First-principles data

Al2Te3 (dialuminum tritelluride) [R3], applied [1-100]–[0001] shear of +3% by LDA (remark: doubtful) => electron effective mass 0.29 m0
Zn3S2Se [P3m1], -1.2% biaxial strain parallel to (11-20) by PBE+D3(BJ) => electron effective mass 0.15 m0
MgZnSi2O6 [Cm], +2% axial strain in the [010] direction by PBEsol => electron effective mass 0.38 m0
MgMnS2 (magnesium manganese sulfide) [C2/m] by LDA (remark: doubtful) => electron effective mass 1.07 m0
Li2TaNbS6 (lithium tantalum niobium sulfide) [R3] by PBE => electron effective mass 0.85 m0
Cs3KAg2As2 (cesium potassium silver arsenide) [Pm] by PBE => electron effective mass 0.28 m0
polar orthorhombic zirconium oxide, +1% biaxial strain parallel to (001) by PBE (remark: doubtful) => electron effective mass 2.02 m0
BaSrHfSnO6 [Pmmm] by PBEsol => electron effective mass 0.35 m0
Sn3S2Se4 [R3] by PBE+D3(BJ) => electron effective mass 0.29 m0
NaLiTaNbO6 [R3], +3.6% biaxial strain parallel to (0001) by PBE (remark: doubtful: the result may have an error that comes from the set-up or the analysis) => electron effective mass 1.15 m0
Ba2CaWO6 (barium calcium tungsten oxide) [I4/m] by RPBE => electron effective mass 0.87 m0
GaAlAsP [Cm], -1.5% axial strain in the [100] direction by PBEsol => electron effective mass 0.37 m0
Mg2SnGeO6 [R3] by LDA => electron effective mass 0.33 m0
cubic BaTiO3 [Pm-3m], +1.5% biaxial strain in the (001) plane by r2SCAN => electron effective mass 0.63 m0 [experiment: unstrained BaTiO3 (phase not stated): electron mass 10 m_e (smallest effective mass, slightly oxygen-deficient)]
InI (indium monoiodide), 2D form, strained +1.6% along both in-plane axes by PBE => electron effective mass 0.22 m0
Mg7PbSe6Te2 [Amm2] by LDA => electron effective mass 0.67 m0